Task: estimate the revPBE+D3(BJ) result for NaInO2 [R-3m] (+2% uniaxial strain along [11-20], other dimensions held) (remark: doubtful).
Answer: harmonic mean of the directional hole effective masses 1.751 m₀

Task: estimate the r2SCAN+D3(BJ) result for SnF2Br2 [Cmmm] (+2.4% biaxial strain in the (010) plane, other dimensions held) (remark: doubtful).
Answer: harmonic mean of the directional hole effective masses 4.132 m₀ and strain energy 11.62 meV atom⁻¹

Task: estimate the r2SCAN+rVV10 result for Al2NP [P-6m2] (remark: doubtful).
Answer: harmonic mean of the directional hole effective masses 1.195 m₀

Q: What does vdW-DF-cx give for ordered Mg0.5Zn0.5O [Pm] (-2% biaxial strain in the (010) plane)?
A: The harmonic mean of the directional hole effective masses is 0.946 m₀.

Task: estimate the GGA-PBE result for pre-perovskite PTO (-2.25% biaxial strain in the (110) plane) (remark: doubtful).
Answer: harmonic mean of the directional hole effective masses 1.302 m₀

Q: What does PBE+D3(BJ) give for AlBNAs [P-6m2] (remark: doubtful)?
A: The harmonic mean of the directional hole effective masses is 0.223 m₀.

Task: estimate the GGA-PBEsol result for ZnCdSSe [Pm] (-1% uniaxial strain along [010]).
Answer: harmonic mean of the directional hole effective masses 0.228 m₀

Q: What does GGA-PBE give for InAuCs2Cl6 [Pmn2_1] (remark: doubtful)?
A: The harmonic mean of the directional hole effective masses is 3.673 m₀.